First-principles data

* rock-salt YN (Fm-3m), +1.12% shear strain between [001] and [110]: SevenNet-l3i5 (machine-learned potential) E(ε) − E(0) 0.651 meV/atom, shear stress τ 1.253 GPa
* tetragonal Co6RhMo (P4/mmm, no. 123): PBEsol+SOC density of states N(E) averaged over approximately EF ± 0.2 eV 1.271 states/eV per atom, max. atomic spin moment ms 1.287 μ_B, largest orbital moment magnitude on any atom 0.072 μ_B
* monoclinic Bi2MgO6 (C2/m, no. 12): CHGNet 0.3.0+D3(BJ) (machine-learned potential) volume per atom 14.1 A^3/atom
* rhombohedral TaFeNi2O6 (R3, no. 146): hybrid DFT (HSE06) (remark: doubtful: it includes the strain energy of another functional's geometry) formation energy per atom -2.06 eV/atom
* monoclinic C4H4N8 (P21/c, no. 14), under 0.5 GPa pressure: rVV10 (remark: doubtful) hole effective mass (harmonic mean over directions) 3.572 m_e
* tetragonal AlInZrNb (P4mm, no. 99): hybrid DFT (HSE06) density of states N(E) averaged over approximately EF ± 0.2 eV 0.353 states/eV per atom
* TiNb3Co7Ni (R3m): DFT-PBEsol volumetric mass density 9.123 g/cc, mean nearest-neighbour distance 2.449 Å, length of lattice vector a 4.688 Å, c-axis length 22.89 Å, average distance from the Ni site to its 6 nearest neighbors 2.347 Å
* tetragonal Ni2RhTa (P4/mmm, no. 123): DFT-PBEsol density of states N(E) averaged over approximately EF ± 0.2 eV 0.302 states/eV per atom, average Fermi velocity 2.726 10⁵ m/s, GH 128.7 GPa, modulus of elasticity (Hill average) 331.2 GPa, elastic tensor component C11 396.2 GPa, elastic tensor component C12 212.7 GPa
* CsSrH3 (Pm-3m), +1% uniaxial strain along [001]: HSE06@PBE theoretical lowest direct band-gap energy E_dir 3.793 eV
* tetragonal Co3Rh2 (I4/mmm, no. 139), under 4 GPa pressure: DFT-PBEsol volumetric strain -1.574 %
* monoclinic Rh3RuZr2Hf2 (Cm, no. 8): DFT-PBEsol volume per atom 17.3 A^3/atom
* Zr8V (I4/mmm), +1.5% biaxial strain in the (001) plane: DFT (r2SCAN) length of lattice vector a 11.28 Å, c-axis length 3.164 Å, volumetric mass density 6.441 g/cc, mean nearest-neighbour distance 2.994 Å, shortest Zr–neighbor distance in the first coordination shell 2.913 Å, first-shell Zr bond distance (max.) 3.466 Å
* rhombohedral LuKTe2 (R-3m, no. 166): BEEF-vdW electron effective mass m* 0.49 m_e
* rhombohedral FeLaO3 (R-3c, no. 167), UUDD spin arrangement: SOGGA total magnetic moment per atom 0.00 μB per atom; vs experiment: FeLaO3 (orthorhombic perovskite, Pnma): saturation moment per atom = 0.0088 μB (single crystal, in a saturating field, weak ferromagnetic moment of canted antiferromagnet)
* orthorhombic ordered Hf0.5Zr0.5O2 (Cmmm, no. 65), sheared by +0.75% between the [100] and [001] axes: hybrid DFT (HSE06) theoretical lowest direct band-gap energy E_dir 5.337 eV, hole effective mass (harmonic mean over directions) 1.846 m_e, E(ε) − E(0) 0.249 meV/atom, shear stress τ 0.838 GPa
* monoclinic H4MnO2Cl2 (C2/m, no. 12), +3% [001] uniaxial strain, lateral dimensions fixed: DFT-PBEsol (remark: not the ground state; doubtful) hole effective mass (harmonic mean over directions) 1.888 m_e